Calculations on N substituting for O, with extra H, close to the interface of amorphous Al2O3 with bixbyite-type In2O3(001) (located in bixbyite-type In2O3 at a distance of 2.5 Å from interface 1) with DFT (r2SCAN) (remark: one site in one model; the passivant doesn't stay bonded at the defect; its depth differs with its charge; this method missed its lab check) yield an O–H bond length in charge state +1 of 0.978 Å, an oxygen–hydrogen harmonic stretching wavenumber, charge state +1 of 3496 cm⁻¹, an anharmonic O-H stretch LVM frequency, charge state +1 of 3250 cm⁻¹, a harmonic ω(O-D) at charge state +1 of 2545 cm⁻¹ and an anharmonic ν(O-D), q = +1 of 2415 cm⁻¹.
With DFT (r2SCAN), we obtain for V_O + H near the interface of a-HfO2 on a-InGa3Zn2O8 (0.1 Å into the a-HfO2 from interface 2) (remark: one site in one model; the passivant doesn't stay bonded at the defect; this method missed its lab check) an O–H bond length in charge state +3 of 1.023 Å, an oxygen–hydrogen harmonic stretching wavenumber, charge state +3 of 2568 cm⁻¹, an anharmonic O-H stretch LVM frequency, charge state +3 of 1940 cm⁻¹, a harmonic ω(O-D) at charge state +3 of 1870 cm⁻¹ and an anharmonic ν(O-D), q = +3 of 1541 cm⁻¹.